Calculations on the bcc Mo Σ3(110) twist GB with N solute (interstitial solute, areal density 1.19 nm⁻²) with PBEsol + Landauer transport (remark: the same calculation in r2SCAN missed its lab check on pure metals' clean boundaries; may not be converged) yield an increase in resistance-area product over the clean boundary of 0.052 fΩ m², an AR of 0.794 fΩ m², a mean electron reflectivity of 48.7 % and a Landauer conductance per unit area of 0.6139 ×10¹⁵ S/m².